Task: estimate the DFT-r2SCAN result for rhombohedral B₂₄Br₄Cs₉K₃O₄₀(022̄1) surface (R3m, no. 160).
Answer: surface formation energy 0.41 J m⁻²

Q: What does DFT-r2SCAN give for the (022̄1) face of rhombohedral tungsten(VI) oxide (WO₃) (R3c, no. 161) (remark: perhaps lowered by a distortion)?
A: The surface formation energy is 0.67 J m⁻².